We ran r²SCAN on a (0 0 1)-oriented surface of tetragonal Cu2BeSiSe4 in No. 121 and found that its surface energy is 0.5 J/m².

We ran r2SCAN+rVV10 on a (1 1 1)-oriented surface of monoclinic K3Bi2 in No. 15 and found that its surface energy is 0.3 J/m².

We ran r²SCAN on the (100) surface of BaRu4Sb12 in Im-3 and found that its surface energy is 0.9 J/m².

We ran r²SCAN on a (1 1 1)-oriented surface of B11 TiAu and found that its surface energy is 1.7 J/m².

We ran r²SCAN on a (1 3 1)-oriented surface of orthorhombic Hf4CuN2 in No. 63 and found that its surface energy is 2.2 J/m².

When a (1 0 1)-oriented surface of orthorhombic Ca3Au3In in No. 62 is calculated with PBEsol, the surface energy is 0.8 J/m².

When a (1 0 0)-oriented surface of tetragonal Ba3Sn2 in No. 96 is calculated with r2SCAN+rVV10, the surface energy is 0.7 J/m².

When the (100) surface of Tl in Fm-3m is calculated with r²SCAN, the surface energy is 0.4 J/m². When Tl (phase not stated) is measured, the mean surface energy is 0.562 J/m² (525 to 559 K).